Computed values

* monoclinic Fe5Al6 (space group C2/m, monoclinic), Fe-site Ni (NiFe) (8-fold site), 1 of 15 replaced: AM05 (remark: doubtful: it includes the strain energy of another functional's geometry) substitution energy -0.97 eV
* monoclinic Ca3Al2P4 (space group C2/c, monoclinic), Al-site Pb (PbAl), 1 of 8 replaced: r2SCAN meta-GGA substitution energy 3.06 eV
* YMnRuC2 (space group I-4m2), Fe substituting for Ru, 1 in 5: SOGGA (remark: doubtful: it includes the strain energy of another functional's geometry) substitution energy -1.03 eV
* chalcopyrite AgInS2 (space group I-42d), Cd substituting for In, 1 in 8: r2SCAN meta-GGA substitution energy 1.13 eV
* monoclinic Ga6P2As3Sb (space group Pm, monoclinic), Ga-site Si (SiGa) (next to 1 As and 3 P), 1 of 12 replaced: r2SCAN meta-GGA (remark: doubtful) substitution energy 1.65 eV
* LaScAl2 (space group Fm-3m), Mn substituting for Sc, 1 in 8: HSE06 hybrid DFT substitution energy 0.88 eV
* cubic tungsten dinitride (WN2) (space group Fd-3m, cubic), W-site Nb (NbW), 1 of 8 replaced: DFT (PBEsol) substitution energy 0.37 eV
* Hg5ZnS3Se3 (space group P3m1), Sb substituting for Se (site 1 of 3), 1 in 9: vdW-DF-cx (remark: doubtful: it includes the strain energy of another functional's geometry) substitution energy 1.33 eV